crystal, space group, method, result
trigonal indium gallium aluminum antimonide (InGa2Al3Sb6), P3m1, r²SCAN, CBM effective mass 0.05 m_0
Ge2BiSbSe5, Cm, r²SCAN, crystallographic density Dx 5.829 g/cc; avg. NN distance rNN 2.610 Å; unit-cell edge length a 12.87 Å; lattice constant b 5.759 Å; c-axis lattice parameter 9.090 Å; β angle of the conventional unit cell 132.6 deg
rhombohedral Mo-Al compound MoAl5, R-3c, r²SCAN, E_f -0.3 eV/atom
cubic zinc cadmium sulfide (ZnCd3S4), P-43m, r²SCAN+D4, mean atomic volume 24 Å³/atom